DFT results

DFT (LDA) gives a neutral missing Si atom in TiIrSi (space group Pnma) (24-atom cell, from the pure elements) (remark: doubtful: it includes the strain energy of another functional's geometry) an E_form of 4.1 eV.
DFT-PBEsol predicts that a neutral missing P atom (next to 1 Al, 2 Ga and 1 In) in InGaAlP₃ (space group P2₁) (24-atom cell, from the pure elements) (remark: doubtful) has an E_form of 3.0 eV.